Simulation summary

Within r2SCAN+U, II-Ni4Nb2O9 is found to have a density of 5.90 g/cc and a signed distance to the hull of all other phases (positive above) of 12 meV atom⁻¹.
tetragonal LiCoAs in P4/nmm, no. 129 was studied in HSE06, where its theoretical electronic band gap equals 0.00 eV.
KPd2As2 in I4/mmm was studied in r2SCAN, where its density equals 5.93 g/cc, its signed distance to the hull of all other phases (positive above) equals 48 meV atom⁻¹, its cohesive energy equals 3.44 eV atom⁻¹ and its electronic DOS g(EF) equals 0.49 per eV per atom.
Cs3CoS3 in C2/c was studied in r2SCAN, where its theoretical minimum direct energy gap equals 1.23 eV.
orthorhombic LiVF3 in Cmc2_1, no. 36 was studied in r2SCAN+U, where its largest atomic magnetic moment equals 2.22 Bohr magnetons, its saturation magnetic polarisation Js equals 0.00 T and its energy advantage of parallel spin alignment over the best alternative arrangement equals -55.2 meV per magnetic atom.
tetragonal Li2Be5H12 in I-4, no. 82 was studied in PBE, where its heat of formation equals -0.12 eV atom⁻¹.
Within r2SCAN+rVV10, monoclinic As2Se2S in P2_1/m, no. 11 is found to have a heat of formation of -0.12 eV atom⁻¹.
orthorhombic Cs2Cd3Se4 in Ibam, no. 72 was studied in r2SCAN+rVV10, where its density equals 5.31 g/cc and its cohesive energy equals 2.87 eV atom⁻¹.
Mg2SiSe4 in I-4 was studied in r2SCAN+rVV10, where its V/N equals 25.2 Å³ per atom.
orthorhombic PbZrF6 in Cmme, no. 67 was studied in r2SCAN+rVV10, where its ΔE_hydrolysis (to HF) equals 0.74 eV per H₂O.
Within r2SCAN, λ-WFe2 is found to have a largest atomic magnetic moment of 2.66 Bohr magnetons, a saturation magnetic polarisation Js of 1.56 T, a spin polarization ratio at the Fermi energy (absolute value) of 10 % and an energy advantage of parallel spin alignment over the best alternative arrangement of 43 meV per magnetic atom.
BiMg2AlO6 in R3 was studied in PBEsol, Reuss's bound at 300 K, where its Reuss-averaged bulk modulus at 300 K (PBEsol) equals 153.9 GPa.
triclinic K3(B2H7)(B12H12) in P1, no. 1 (spin-paired calculation) was studied in r2SCAN, where its heat of formation equals -0.36 eV atom⁻¹.
orthorhombic K2HgSe2 in Ibam, no. 72 was studied in r2SCAN+rVV10, where its magnetization M equals 0.00 μB/atom.
Li2AuSCl in Pnma was studied in r2SCAN, where its density equals 4.07 g/cc, its signed distance to the hull of all other phases (positive above) equals 65 meV atom⁻¹ and its cohesive energy equals 3.43 eV atom⁻¹.
monoclinic PdGeS3 in C2/m, no. 12 was studied in HSE06, where its theoretical minimum direct energy gap equals 2.53 eV.